Computed values

Within DFT-r2SCAN, a neutral Pd vacancy (site 2 of 2) in Pd3AuTe8 (C2/m) (36-atom cell, from the pure elements) is found to have a formation energy E_f of 1.52 eV.

The neutral Pt vacancy (next to 8 Pt and 4 V) in VPt6Pd (P4/mmm, No. 123) (32-atom cell, from the pure elements) was studied in DFT-HSE06 (remark: doubtful: it includes the strain energy of another functional's geometry), where its formation energy E_f equals 1.17 eV.

The neutral Ni vacancy (site 2 of 4) in CoPd2Ni9 (P4/mmm, No. 123) (48-atom cell, from the pure elements) was studied in DFT-PBEsol, where its formation energy E_f equals 1.30 eV.

Within MS-PBEl, the neutral Ba vacancy (next to 8 Au and 4 Si) in Ba2Au3Si (Pmm2, No. 25) (24-atom cell, from the pure elements) (remark: doubtful: it includes the strain energy of another functional's geometry) is found to have a formation energy E_f of 3.23 eV.

The neutral Ir vacancy (site 2 of 3) in Sc3Ir2Co (P-3m1, No. 164) (36-atom cell, from the pure elements) was studied in r2SCAN+rVV10 (remark: doubtful: it includes the strain energy of another functional's geometry), where its formation energy E_f equals 2.56 eV.

Within DFT (LDA), a neutral interstitial Li atom in Ga5AlPSb5 (P1, No. 1) (24-atom cell, from the pure elements) (remark: doubtful: it includes the strain energy of another functional's geometry) is found to have a formation energy E_f of -0.47 eV.

Within PET-OMAD-S (machine-learned potential), neutral antisite Pt on the Al sublattice in Zr3PtCu2Al3 (P31m, No. 157) (27-atom cell, from the pure elements) is found to have a formation energy E_f of -0.27 eV.

A neutral Nb-on-Ge antisite in NbGeAs (P4/nmm) (24-atom cell, from the pure elements) was studied in DFT-PBEsol, where its formation energy E_f equals 2.51 eV.